Simulation summary

Calculations on the B step edge (close-packed, triangular microfacet) on the (111) face of cobalt disilicide (CaF2-type, no reconstruction, vicinal (331) with 7.6 Å wide terraces ending in a complete Si-Co-Si trilayer, step one trilayer high, lowest-energy edge (PBEsol, mid-range μ), stoichiometric, minimum edge CN = 6 on Co) with LDA on rescaled PBEsol geometries (remark: such dipoles came out smaller than the few measured ones) yield a step dipole moment per period (positive if it lowers the work function) of 0.126 D.
With RPBE on rescaled PBEsol geometries, we obtain for a surface step running in the [011] direction on the (100) facet with aluminum termination of nickel monoaluminide [Pm$\bar{3}$m, No. 221] (unreconstructed, one layer high, from the vicinal (6 -1 1) surface with terraces 12.2 Å wide, third lowest-energy edge termination in PBEsol at midway chemical potentials, whose least coordinated atom is Al with 4 neighbours, with 1 more Al atom per period than the crystal and its terraces would have) (remark: rough, as it depends on the slab's thickness; such dipoles came out smaller than the few measured ones) a step dipole moment per period (positive if it lowers the work function) of -0.250 D.
Calculations on a surface step running in the [010] direction on the (100) facet with aluminum termination of ruthenium aluminide [Pm$\bar{3}$m, No. 221] (unreconstructed, one layer high, from the vicinal (301) surface with terraces 8.9 Å wide, second lowest-energy edge termination in PBEsol at midway chemical potentials, whose least coordinated atom is Al with 8 neighbours, with 0.5 fewer Al atoms per period than the crystal and its terraces would have) with RPBE on rescaled PBEsol geometries (remark: such dipoles came out smaller than the few measured ones) yield a step dipole moment per period (positive if it lowers the work function) of -0.590 D.
Calculations on the close-packed A-type step (square microfacet) on the N-terminated (111) surface of titanium nitride [Fm$\bar{3}$m, No. 225] (stepped (113) surface, 4.3 Å terraces separated by unreconstructed monolayer-high steps, edge termination favored by PBEsol at the middle of the chemical potential range, least coordinated site N with 3 neighbors, 0.33 N atoms per period short of the bulk-plus-terrace count) with RPBE on rescaled PBEsol geometries (remark: such dipoles came out smaller than the few measured ones) yield a step dipole moment per period (positive if it lowers the work function) of 0.998 D.